NbAs(001) on top of SrS(100)
functional: r2SCAN+rVV10
remark: this method failed a lab check: work of separation
ideal work of separation (W_sep): 0.44 J/m2

TiN(001)/β-NaFeO2-type LiGaO2(100)
functional: r2SCAN+rVV10
remark: this method failed its lab check
separation work: 1.08 J/m2
effective work of adhesion min(W_sep, 2γ_metal): 1.08 J/m2
θc: 116 deg

Rh(001) on TiO2(110) (rutile structure)
functional: r2SCAN+rVV10
remark: this method failed a lab check: a work of adhesion's change between two substrates
separation work: 1.22 J/m2
effective work of adhesion min(W_sep, 2γ_metal): 1.22 J/m2
θc: 127 deg

CuS(0001) on top of AlInN2(010) [wurtzite (10-10)]
functional: r2SCAN+rVV10
remark: this method failed a lab check: work of separation
ideal work of separation (W_sep): 1.46 J/m2